Crystal & Symmetry & Method & Remark & Formation energy per atom [eV/atom] & experimental value \\
\hline
Ga$_{7}$P$_{4}$As$_{3}$ & R3m, #160 & DFT (LDA) & - & -0.4 & - \\
Ga$_{7}$As$_{6}$Sb & I-4m2, #119 & PET-OMAD-S (machine-learned potential) & - & -0.3 & - \\
RuTa$_{4}$S$_{8}$ & P-3m1, #164 & DFT-PBE & doubtful: it includes the strain energy of another functional's geometry & -1.0 & - \\
NiAs & Cmc2$_{1}$, #36 & DFT (r2SCAN) & doubtful: it includes the strain energy of another functional's geometry & -0.3 & NiAs (hexagonal, P63/mmc): formation enthalpy = -0.373 eV/atom (298 K) \\
ordered Mg$_{0.125}$Zn$_{0.875}$O & R3m, #160 & DFT-PBEsol & doubtful: it includes the strain energy of another functional's geometry & -1.6 & - \\
HgZnSTe & P3m1 & PBE+D3(BJ) & doubtful: it includes the strain energy of another functional's geometry & -0.3 & - \\
Co$_{2}$ZnS$_{4}$ & Fd-3m, #227 & optB86b-vdW & doubtful: it includes the strain energy of another functional's geometry & -0.7 & - \\
Cu$_{6}$SbAsS$_{8}$ & Pm, #6 & PET-OMAD-S (machine-learned potential) & - & -0.2 & - \\
La2ScTi & Pmm2 & DFT-PBEsol & - & 0.3 & - \\
ReSnS$_{4}$ & Imma, #74 & DFT (r2SCAN) & doubtful: it includes the strain energy of another functional's geometry & -0.4 & - \\
TaNbCN & R3m & SevenNet-0 (machine-learned potential) & - & -0.8 & - \\
In2Ga3Sb5 & I-4m2 & DFT-PBEsol & - & -0.1 & - \\
CuOsCa2O6 & Fm-3m & MACE-MPA-0 (machine-learned potential) & - & -1.8 & - \\
Ta$_{2}$LuLaS$_{8}$ & Cm, #8 & revPBE & doubtful: it includes the strain energy of another functional's geometry & -1.2 & - \\
AlGaNP & R3m, #160 & DFT-PBEsol & - & -0.5 & - \\
CuMg$_{5}$O$_{6}$ & C2/m, #12 & DFT-PBE & - & -2.3 & - \\
ZnS & P6$_{3}$/mmc, #194 & DFT-PBEsol & - & -0.5 & ZnS (F-43m): formation enthalpy = -205.98 kJ/mol (298 K, more stable of two crystalline forms) \\
NbKNCl & P-6m2, #187 & MACE-MPA-0 (machine-learned potential) & - & -0.5 & - \\
Al$_{3}$B$_{5}$N$_{8}$ & P3m1, #156 & DFT (LDA) & - & -0.8 & - \\
Ti2IrNiSi4 & Pm & PET-OMat-S (machine-learned potential) & - & -0.5 & - \\
B2 CoFe & Pm-3m & DFT (LDA) & doubtful: it includes the strain energy of another functional's geometry & 0.0 & - \\
GaIn3O6 & Cm & DFT-PBE & - & -1.5 & - \\
Sn2Si4C5Ge & Pm & DFT (LDA) & doubtful: it includes the strain energy of another functional's geometry & 0.2 & - \\
ScAg$_{2}$YH$_{8}$ & I-4, #82 & PET-MAD-S 1.6 (machine-learned potential) & - & -0.2 & - \\